First-principles data

LAK gives MgNbOsGa (space group F-43m) an orientationally averaged effective hole mass (harmonic average) of 0.459 m₀. LDA predicts that KLiO (space group I4/mmm) (remark: doubtful) has an orientationally averaged effective hole mass (harmonic average) of 3.903 m₀. r2SCAN predicts that CaGaAsO (space group P63mc) has an orientationally averaged effective hole mass (harmonic average) of 0.235 m₀. r2SCAN gives Cu2GaAlSe2S2 (space group P1) an orientationally averaged effective hole mass (harmonic average) of 0.472 m₀, a max. Γ phonon freq. (computed cell) of 427.3 cm⁻¹ and a Cu2GaAlSe4–Cu2GaAlS4 mixing energy (I-4 endmembers as reference) of 5.022 meV atom⁻¹. r2SCAN gives Be2Zn3S2Te3 (space group R3m) an orientationally averaged effective hole mass (harmonic average) of 0.323 m₀. r2SCAN gives K2RbTlI4 (space group P2/m) (remark: doubtful) an orientationally averaged effective hole mass (harmonic average) of 2.079 m₀. r2SCAN predicts that Rb2MgO2 (space group Ibam) has an orientationally averaged effective hole mass (harmonic average) of 2.155 m₀. HISS+SOC predicts that K2PbCl6 (potassium hexachloroplumbate) (space group P-3m1) (remark: doubtful) has an orientationally averaged effective hole mass (harmonic average) of 1.425 m₀.